Simulation summary

compound	symmetry	system	functional	remark	result
a free-standing (001) film of 6 cation layers cut from antipolar orthorhombic (Pbca) ZrO2	-	indexed on a 10.1 × 5.3 × 5.1 Å cell, bare, doped with 1 Sr for Zr and 1 O vacancy per 53 Å² cell, dopants in the middle layers	r2SCAN on r2SCAN+rVV10 geometries	not checked against measurements; the doped film is only metastable; includes a rearrangement of a face	solution energy E_sol referenced to NaCl-type SrO and monoclinic ZrO₂ 0.804 eV per Sr; magnitude of the change in the vacuum-level step ΔE_vac due to doping 0.30 eV
Sc₂O₃ with an amorphous structure	-	one triplet O2 molecule, at one cell's bottleneck, in a ring of 4 Sc and 4 O atoms, centred 1.1 Å from the nearest atom of the undisturbed glass, closest contact O to Sc 2.21 Å, at the transition state	r2SCAN+rVV10	a learned potential made the glass; bonds of the glass change; the search can miss sites where the gas takes an electron or reacts; for the intact gas, which may also react with the glass; the gas is partly an ion, which semilocal DFT favours; some of the gas's spin passes to the glass; one of the path's saddles is unconfirmed, so the barrier may be too low; a lower path may be missing	net Bader charge on the molecule -0.55 e; fraction of the free-molecule spin retained on the molecule 0.69; guest molecule bond length 1.304 Å; maximum displacement magnitude among the glass matrix atoms 1.32 Å; glass-network distortion energy ΔE_dist 2.39 eV
Os	#194	Y diffusing by the vacancy mechanism, on Os's site, paired with a vacancy of Os	RPBE on r2SCAN geometries	not checked against measurements	barrier to migration parallel to the (001) plane 2.88 eV; upper-bound activation energy for migration in three dimensions 3.05 eV; energy of the highest solute–vacancy exchange transition state above the lowest-energy solute–vacancy pair 0.78 eV; impurity–vacancy binding energy (positive if attractive) 0.92 eV
interstitial O in amorphous InGaZnO4 of low density (5.53 g/cm³)	-	at a site where it rests at charge 0 as a peroxide ion, with O bonded to Zn at 2.00 Å, In at 2.16 Å, and O bonded to Zn at 2.06 Å, Zn at 2.11 Å, In at 2.28 Å	DD-PBE0	a learned potential made the glass; not checked against measurements, and a related check on crystals missed; a single hole may be bound too weakly; one site in one model; includes a lasting rearrangement of the glass	(-/2-) double acceptor level below the conduction band 1.80 eV; (-/2-) double acceptor level above the valence band 1.88 eV
amorphous Ga-Zn-O with Ga:Zn = 1:1	-	Ga atom (bonded to 4 O; 3.93 Å from the defect) at an O vacancy (charge +2; the missing O was bonded to 2 Ga and 1 Zn; nearest metals Ga at 2.0 Å, Ga at 2.4 Å, Zn at 2.7 Å, Ga at 3.5 Å and Ga at 3.7 Å)	HSE06 on r2SCAN geometries	such values missed their lab check; a learned potential made the glass	C_Q(⁷¹Ga) 25.9 MHz
amorphous oxide with a metal composition of In:Ga:Zn = 5:1:6	-	O atom (bonded to 2 Ga and 1 Zn; to 2 In and 2 Ga without the defect; 1.59 Å from the defect) at interstitial H (charge -1; as a hydroxyl; nearest metals In at 2.6 Å, In at 2.6 Å, In at 2.6 Å, Ga at 2.7 Å and Zn at 2.9 Å)	DFT-r2SCAN	such values missed their lab check; a learned potential made the glass; it may ionize in a larger cell; metals trap two of the electrons, and in HSE06 such forms are almost never as stable as charge +1; includes a lasting rearrangement of the glass	¹⁷O quadrupolar coupling constant C_Q -3.30 MHz; asymmetry ηQ of the quadrupole coupling tensor 0.69
A-type La₂O₃	-	Hf_La-Hf_La associate, charge +1, spin 1/2, about C1 symmetry, nucleus: O with 1 Hf at 2.05 Å and 3 La at 2.39 to 2.46 Å, 2.05 Å from the atom with the most spin, mean of 2 alike	DD-PBE0 on HSE06 geometries	this charge is never the stable one; the sign means little, as η is near 1	e²qQ/h for ¹⁷O 0.60 MHz
amorphous oxide with a metal composition of In:Ga:Zn = 4:2:3	-	In atom (bonded to 6 O; 3.69 Å from the defect) at an O vacancy with one H 3.7 Å away (charge -1; as H on metal; the missing O was bonded to 1 In, 1 Ga and 2 Zn; the metals nearest to the vacant site are Zn at 1.6 Å, In at 2.0 Å, In at 2.2 Å, Zn at 2.3 Å and Ga at 3.0 Å)	DFT-r2SCAN	not checked against measurements; a learned potential made the glass; it may ionize in a larger cell; metals trap two of the electrons, and in HSE06 such forms are almost never as stable as charge +1; without the cell's charged background, about 0.2 eV higher per unit of positive charge; with the core hole its sign may differ	In 1s binding energy shift without final-state effects, relative to the In average in the defect-free film -0.18 eV; change in the atom's initial-state In 1s binding energy on introducing the defect 0.06 eV
amorphous HfO2 on monolayer MoS2	-	O atom (bonded to 2 Hf at 1.92 to 1.96 Å with an angle of 137°; 4.7 Å from the defect's centre; 6.5 Å into the amorphous HfO2 from the other interface) at an O vacancy (charge 0; 5.1 Å into the amorphous HfO2 from the interface) in a stack	r2SCAN ΔSCF on HSE06+D3(BJ) geometries	atoms' shifts narrowly missed their lab check; one small model of the interface	O 1s CLS vs. mean BE inside defect-free a-HfO₂ -0.50 eV
aqueous Ge-O scission with H₃PO₄ as the etching species (Ge(OH)₃-OGe(OH)₃ cluster for GeO₂)	-	6 further explicit waters, etchant at 1 mol/L, associative path	ωB97M-V/SMD//B3LYP-D4	this method missed its lab check; in ωB97M-V/SMD it lies below a neighboring minimum, so is no barrier from that side	G(TS2) − G(separated reactants) for H transfer at 25 °C 28.9 kJ/mol
alpha-Al₂O₃	#167	Cuᵢ, net spin 1 μB at charge 0 and 0 μB at charge -1, in a metastable form at charge 0	DFT-r2SCAN	one charge is never the lowest (negative U); this method missed its lab check	(0/-) acceptor level above the valence band 5.80 eV; (0/-) acceptor level below the conduction band 1.35 eV
the reaction Ti(N(CH3)2)4* → Ti(CH3NCH2)(N(CH3)2)3* + H* on Si-terminated C54-TiSi2(111) precovered with 5.5 I per nm²	-	1.82 nm² cell	RPBE//rev-vdW-DF2	the barrier may be too high, as the path starts above the reactants' lowest state; any barrier to entering the layer is left out	transition-state energy relative to the gas-phase reactant 1.89 eV
aqueous [Ru(C2O4)2(H2O)2]²⁻	-	octahedral, singlet, ligand bound by 4 carboxyl O; ligand, in any protonation state: oxalate	ωB97M-V/SMD//B3LYP-D4 with no outer waters	-	HOMO energy -7.246 eV; lowest unoccupied MO energy (orbital may be spatially diffuse) 0.797 eV; implicit solvation energy -889.8 kJ/mol; μ (center-of-mass origin) 21.56 D
•N≡Ga3 dangling bond with the N replaced by Se, near the interface of SiO₂ on polar-face Al₀.₂₅Ga₀.₇₅N	-	1.1 Å into the Al0.25Ga0.75N from interface 2, the N face, (000-1), of Al0.25Ga0.75N against SiO2	DFT-HSE06	one site in one model; a metastable level; the defect moves or rebonds away from this site; this method missed its lab check	defect transition level (+2/+1) above EV of Al₀.₂₅Ga₀.₇₅N 1.50 eV; defect transition level (+1/0) above EV of Al₀.₂₅Ga₀.₇₅N 1.14 eV
α-cristobalite SiO2(101) with 4.9 single silanols per nm²	-	etch step (*O)SiF3 + H2O(g) + H2O(g) → *OH + H2O(g) + SiF3(OH)(g) (H2O breaking the last Si-O back bond, with a second H2O as the proton's relay; once the site has reacted with 2 HF), 1.63 nm² cell	RPBE//r2SCAN+rVV10	not checked against measurements	E_coads (both molecules before reaction, negative when bound) -0.40 eV; reaction energy from separated reactants to separated products -0.14 eV; energy of the adsorbed products relative to the separated reactants -0.43 eV; combined desorption energy of the two volatile products 0.29 eV
the gas-phase protolysis ZrCl2I2 + HI → ZrClI3 + HCl	-	-	CCSD(T)//ωB97X-D3(BJ)	the same calculation in ωB97M-V missed its lab check on transition metals' reaction enthalpies	ΔHr(T = 298 K) 6.8 kJ/mol